Simulation summary

At the r²SCAN level, CuAu8Zn2 (C2/m) shows a density of states at the Fermi level of 0.26 per eV per atom.
At the r²SCAN level, K2MgCr2O8·2H2O (P-1) shows an average Bader charge of K of 0.88 e, an average Bader charge of Mg of 1.78 e, an average Bader charge of Cr of 2.19 e, an average Bader charge of O of -1.05 e and an average Bader charge of H of 0.64 e.
At the r2SCAN+rVV10 level, Na3Tl3HgCl8 (R-3m, rhombohedral) shows an in-plane (ab) hole effective mass of 3.2 m_e and a hole eff. mass (c direction) of 0.49 m_e.
According to r2SCAN+rVV10, C10H10Br2O2 (Cc) has a first-order pressure coefficient of the electronic gap of -130 meV/GPa, a calculated band gap volume deformation potential of 1.46 eV, a calculated dE_g^dir/d ln V of 1.46 eV and a bulk modulus B of 11.2 GPa.
At the r2SCAN+U+rVV10 level, TiBr3 (P-1, triclinic) shows an in-plane hole effective mass of 8.9 m_e, a m*_DOS,h of 8.7 m_e, a hole effective density of states (Nv) at room temperature of 6.4e+20 cm⁻³, a separation of the two highest valence bands in the VBM spin channel of 0.02 eV and an energy separation between the spin-up and spin-down valence-band maxima of 0.98 eV.
At the HSE06 level, MgHgSe2 (P-4m2, tetragonal) shows a calculated direct gap Eg^dir of 1.51 eV, a calculated band gap in the presence of spin-orbit coupling of 1.39 eV and a calculated lowest direct bandgap including spin-orbit interaction of 1.39 eV.
According to r²SCAN, Rh3Pt3Zn2 (Pmmm, orthorhombic) has an unscreened free-electron (Drude) plasma energy of 5.54 eV, a minimum unscreened plasma energy over polarizations of 5.02 eV, an energy of the lowest plasmon mode of 20.32 eV, a plasmonic figure of merit −ε′/ε″ at 633 nm of 1.1, a solar absorptivity of the opaque material of 25 % and a luminous transmittance of a 10 nm thick film of 21 %.
According to r²SCAN, LaWB4 (Pbam, orthorhombic) has a K/G of 1.14, a longitudinal speed of sound of 7.08 km/s, a shear sound velocity of 4.50 km/s, a mean sound velocity vm of 4.95 km/s, a Debye temperature of 651 K and a minimal lattice thermal conductivity (k_min) of 1.7 W/m·K.
According to r²SCAN, La3Pd8Au (R3m, rhombohedral) has a reflectivity (450 nm) of 51 %, a reflectivity (550 nm) of 53 %, a reflectivity (633 nm) of 52 % and a reflectivity (650 nm) of 53 %.
At the r²SCAN level, CsTl2TaO4 (Imm2, orthorhombic) shows a mean Bader atomic volume of cesium of 37.6 Å^3, a mean Bader atomic volume of thallium of 33.3 Å^3, a mean Bader atomic volume of tantalum of 12.5 Å^3 and a mean Bader atomic volume of oxygen of 18.5 Å^3.
At the r²SCAN level, LaRhAl4 (Pmma) shows a N_5d(EF) of La in states/(eV·La atom) of 0.53, a N_4f(EF) of La in states/(eV·La atom) of 0.056, a N_4d(EF) of Rh in states/(eV·Rh atom) of 0.15 and a N_3p(EF) of Al in states/(eV·Al atom) of 0.10.
According to r²SCAN, YZrSi2 (Pmc21) has a position of the reflectivity dip of 540 nm and a dip reflectance of 44 %.
According to r²SCAN, Ti4Rh3Ir (P4/mmm, tetragonal) has a D(EF) with spin-orbit interaction of 1.13 per eV per atom and a cohesive energy including spin-orbit coupling of 5.92 eV per atom.
At the r2SCAN+rVV10 level, C8HKN4O2 (P21/c, monoclinic) shows a mean Bader atomic volume of potassium of 19.5 Å^3, a mean Bader atomic volume of carbon of 8.2 Å^3, a mean Bader atomic volume of oxygen of 17.8 Å^3, a mean Bader atomic volume of nitrogen of 18.9 Å^3 and a mean Bader atomic volume of hydrogen of 3.0 Å^3.
According to r2SCAN+U, KMoO(P2O7) (P21/c, monoclinic) has a principal EFG component Vzz at the K site of 2.07 ×10²¹ V/m², a quadrupole asymmetry parameter for potassium of 0.43, a size of the K NMR quadrupolar coupling CQ of 3.02 MHz, a highest NQR transition frequency for K of 1.56 MHz, a principal EFG component Vzz at the Mo site of 3.23 ×10²¹ V/m² and a quadrupole asymmetry parameter for molybdenum of 0.72.
According to r²SCAN, La2RhCuAs2O2 (P-4m2, tetragonal) has a density of states at the Fermi level of 0.39 per eV per atom.
At the r²SCAN level, BaTa2O3(PO4)2 (R-3m, rhombohedral) shows a 5p orbital population per Ba atom (occupied states) of 6.0, a normalized first moment of the occupied Ba 5p projected density of states about the VBM of -10.47 eV, a 5d orbital population per Ta atom (occupied states) of 2.3, a normalized first moment of the occupied Ta 5d projected density of states about the VBM of -4.19 eV, a 3p orbital population per P atom (occupied states) of 1.0 and a normalized first moment of the occupied P 3p projected density of states about the VBM of -5.09 eV.
At the r²SCAN level, GdFe4Al8 (I4/mmm, tetragonal) shows an intraband plasma frequency of 3.91 eV, a square root of the mean-square Fermi velocity of 4.40 ×10⁵ m/s, an electrical resistivity times electron MFP of 16.1 ×10⁻¹⁶ Ω m², a min. plasma freq. of 3.03 eV, a maximum plasma energy ħω_p of 4.29 eV and a ρλ product along the best axis of 13.4 ×10⁻¹⁶ Ω m².
According to r²SCAN, ZnIn2Sn (P4/mmm, tetragonal) has a 3d orbital population per Zn atom (occupied states) of 10, a barycentre of the filled part of the Zn 3d band referenced to the Fermi energy of -7.64 eV, a 5s orbital population per In atom (occupied states) of 1.4, a barycentre of the filled part of the In 5s band referenced to the Fermi energy of -4.78 eV, a 5p orbital population per In atom (occupied states) of 2.1 and a barycentre of the filled part of the In 5p band referenced to the Fermi energy of -3.89 eV.
According to r²SCAN, PrFe2Si2 (I4/mmm, tetragonal) has a N_5d(EF) of Pr in states/(eV·Pr atom) of 0.30, a N_3d(EF) of Fe in states/(eV·Fe atom) of 0.39 and a N_3p(EF) of Si in states/(eV·Si atom) of 0.14.
At the r²SCAN level, sulvanite Cu3NbSe4 shows an elastic stiffness C11 of 82.6 GPa, an elastic stiffness C12 of 16.2 GPa and an elastic stiffness C44 of 20.5 GPa.
According to r2SCAN+U, Ra2UZrO6 (Fm-3m, cubic) has a me* of 1.90 m_e.
According to r²SCAN, BaRuZn2Ge (P4/mmm) has a mean atomic volume of 22.7 Å^3/atom.
According to r²SCAN, LaYNi4 (F-43m, cubic) has a reflectivity (450 nm) of 57 %, a reflectivity (550 nm) of 60 %, a reflectivity (633 nm) of 55 % and a reflectivity (650 nm) of 54 %.